Simulation summary

When Ba2 Mo1 Nb1 O6 [Fm3̄m, no. 225] (P = 10 GPa) is calculated with OFR2 (remark: not the ground state), the magnetization M is 0.04 μB per atom.
We ran HSE on Gd1 O2 S1 Sb1 [Cm, no. 8] and found that its magnetization M is 1.40 μB per atom.
When Cr1 H6 La1 [R3̄m, no. 166] is calculated with PBEsol+SOC, the magnetization M is 0.00 μB per atom.
We ran r2SCAN+rVV10 on Cr1 Cu2 Na2 Te4 [C2/m, no. 12] and found that its magnetization M is 0.32 μB per atom.